DFT results

compound; space group; functional; remark; result; experiment
LuCu3O3; No. 204; r²SCANh; -; "theoretical least direct gap 2.14 eV; theoretical band gap with spin-orbit coupling 1.95 eV; density 7.79 g/cm³; energy above competing phases 99 meV/atom"; -
CuPt-ordered InAs0.5P0.5; -; HSE06; -; theoretical least direct gap 0.83 eV; -
Cs3TaTe2S2; No. 62; HSE06; -; theoretical least direct gap 2.79 eV; -
Si3PON5; No. 7; HSE06; -; theoretical least direct gap 6.08 eV; -
HXeF; No. 160; HSE06; -; "theoretical least direct gap 5.84 eV; theoretical band gap with spin-orbit coupling 5.27 eV"; -
Sn3Ge5Si2O20; Cmm2; HSEsol; -; "theoretical least direct gap 3.91 eV; density 6.36 g/cm³; energy above competing phases 78 meV/atom"; -
zinc nitride (Zn3N2); No. 12; HSE06; -; "theoretical least direct gap 0.47 eV; density 5.94 g/cm³"; "Zn3N2 (Ia-3): optical gap 1.52 eV (film, direct transition assumed, optical absorption); Zn3N2 (cubic, Ia-3): density 6.4 g/cm³ (calculated from unit cell)"
HgIn2Te3Se; No. 19; HSE06; -; theoretical least direct gap 0.90 eV; -
Tl2Ag2TeS; No. 11; r²SCAN; -; theoretical least direct gap 0.99 eV; -
Gd2AsO2; No. 2; HSE06; -; theoretical least direct gap 1.11 eV; -
Ca3MgB8O16; No. 4; HSE06; -; theoretical least direct gap 7.82 eV; -
GeSi8As7; P2/m; r²SCAN0; -; "theoretical least direct gap 2.08 eV; density 3.54 g/cm³; energy above competing phases 31 meV/atom"; -
CuInGaPSe2; No. 44; r²SCAN+rVV10; -; theoretical least direct gap 0.24 eV; -
SrLaBiTe; No. 123; r²SCANh; -; "theoretical least direct gap 0.48 eV; density 6.30 g/cm³; energy above competing phases 42 meV/atom"; -
NdCrGeO5; Pbam; HSE06; 4f levels left out; theoretical least direct gap 4.74 eV; -
CaLu3AlSiO9; No. 14; r²SCAN; -; theoretical least direct gap 4.76 eV; -